Calculated properties

DFT-PBEsol run on CsSnTe2S in P1 (remark: doubtful: the cell and its end members may not have kept one structure) finished: energy of mixing from CsSnS3 and CsSnTe3 in the P-1 structure = 7.937 meV/atom